Calculated properties

crystal  theory  remark  reaction barrier measured from the adsorbed reactant [eV]  TS energy vs. gas-phase reactant [eV]
ligand loss from Al(N(CH3)2)2Cl* to give Al(N(CH3)2)Cl* and N(CH3)2* on aluminum/scandium-terminated Al3Sc(111)  r2SCAN+rVV10//rev-vdW-DF2  the same calculation in rev-vdW-DF2 missed its lab check  0.70  -1.54